First-principles data

r²SCAN+rVV10 gives the band of the bend of OH bonded to two Hf (the lower in wavenumber of 2 such; 2 modes per cell) at the reacting site before the step O-H* + Hf(OMe)4 → O-Hf(OMe)3* + MeOH on hydroxylated monoclinic HfO2(-111), with 2.3 terminal OH and 2.3 bridging OH per nm² (1.3 nm² cell) (remark: not checked against measurements) an infrared intensity per cell for polarization perpendicular to the surface of 58 km/mol.
CCSD(T)//ωB97X-D3(BJ) predicts that the ScCl2⁻ + SH channel of dissociative attachment to ScCl2(SH) in the gas phase (remark: not checked against measurements; spin-contaminated) has a thermodynamic energy threshold E_thr at 0 K of 2.48 eV.
RPBE//r²SCAN+rVV10 gives the etch step (*Ge)2(*GeF)SiF → the surface without it + SiF2(g) (SiF2 leaving, with its neighbour's F; Ge in place of three of the site's Si neighbours) on (2×1)-reconstructed Si(100) carrying one F on every dimer atom (1.18 nm^2 surface supercell) (remark: r2SCAN+rVV10 missed its lab check on barriers; for the first to leave a perfect terrace; the products lie above the transition state; the saddle covers only part of the step) an activation barrier of 2.29 eV and an effective barrier including desorption, defined as the largest rise from any state to a later state of 2.29 eV.
r²SCAN+rVV10 predicts that HfCl4 adsorbed on bare TaC(100) (coverage 0.78 per nm², intact) has a Bader net charge on the adsorbed molecule or its fragments of -0.61 e and a change in work function on adsorption (ΔΦ) of 0.34 eV.
CCSD(T)//ωB97X-D3(BJ) predicts that the gas-phase electron-impact dissociative ionization Ni(C2H4) + e⁻ → C2H4⁺ + Ni + 2e⁻ (remark: not checked against measurements; some of this molecule's thresholds have a large triples correction) has a thermodynamic energy threshold E_thr at 0 K of 12.10 eV.
B2GP-PLYP-D3(BJ)//ωB97X-D3(BJ) gives the gas-phase dissociative ionization e⁻ + HfCl(NMe2)2 → HfCl(NMe2)⁺ + NMe2 + 2 e⁻ (remark: not checked against measurements) a thermodynamic energy threshold E_thr at 0 K of 10.42 eV.
HSE06 gives the Si_i defect in ordered InAs0.25P0.75 (P-43m, #215) (atomically ordered alloy) (remark: this charge state isn't settled) a r_min(Si–P), charge state q = +2 of 2.45 Å and a r_min(Si–P), charge state q = 0 of 2.27 Å.
r²SCAN on HSE06 geometries gives the (Vac_O + Al_Ti) complex in rutile TiO2 (P42/mnm, #136) (charge 0, spin 1/2, about C1 symmetry, nucleus: Ti with 6 O at 1.91 to 2.01 Å, 3.54 Å from the atom with the most spin) an atomic spin population (Voronoi partitioning) of 0.034 electrons.
RPBE//r²SCAN+rVV10 predicts that the ligand transfer F* + Al(CH3)3 → CH3* + AlF(CH3)2, which hands CH3 to the added Al atom (originally bonded to 5 F) on α-AlF3 (01-12) surface with one additional AlF3 unit on it (1.92 nm^2 surface supercell) (remark: not checked against measurements) has a ΔE_ads before reaction (negative if bound) of -0.58 eV, an E_rxn, isolated reactants to isolated products of -0.36 eV, a final-state energy before desorption, relative to the separated reactants of -1.32 eV and an E_des of the gaseous product of 0.96 eV.
r²SCAN predicts that antipolar Pbca-ZrO2 with 3.12% of the host cations replaced by magnesium and 1.56% of the oxygen sites left vacant to compensate (lattice-matched to the polar phase's (111) plane under -2% biaxial strain, own minimum-energy orientation, cation disorder from a single Zr31MgO63 SQS) (remark: not checked against measurements) has a shortest cell edge in the pseudocubic setting of 5.018 Å, a b_pc (a_pc ≤ b_pc ≤ c_pc) of 5.075 Å and a longest pseudocubic lattice constant of 5.231 Å.
r²SCAN+rVV10 predicts that the etch step *AlF + *F → AlF2(g) (the Al is an adatom, and takes F from the terrace) on (111) surface of aluminum carrying 3.6 F per nm² on the terrace (1.10 nm^2 surface supercell) (remark: not checked against measurements; the open-shell product is less sure) has a reaction energy to the separated products of 1.74 eV and an E_des of the gaseous product of 2.26 eV.
LAK on r²SCAN geometries predicts that a Ga atom (bonded to 4 O at 1.84 to 1.95 Å) in amorphous InGaZnO4 with a low mass density of 4.75 g cm⁻³ (defect-free, melt-quenched sample 5) (remark: such values missed their lab check; a learned potential made the glass) has a gallium-71 quadrupolar coupling C_Q of 35.3 MHz.